Simulation summary

Zr single atom on pristine 1T-phase HfS<sub>2</sub> monolayer, free-standing, at the saddle point for penetration through the sheet | r2SCAN+rVV10 (remark: the spin state depends on the k-mesh) | Hirshfeld atomic spin moment, Zr: 0.21 μB | total spin moment of the cell: 2 μB
Zr single atom on pristine 1T-phase PtSe<sub>2</sub> monolayer, free-standing, as adsorbed | r2SCAN+rVV10 (remark: the spin state depends on the k-mesh) | Hirshfeld atomic spin moment, Zr: 0.96 μB | total spin moment of the cell: 2 μB
Zr single atom on pristine 1T-phase TiS<sub>2</sub> monolayer, free-standing, at the saddle point for penetration through the sheet | r2SCAN+rVV10 (remark: the spin state depends on the k-mesh) | Hirshfeld atomic spin moment, Zr: 0.07 μB | total spin moment of the cell: 0.02 μB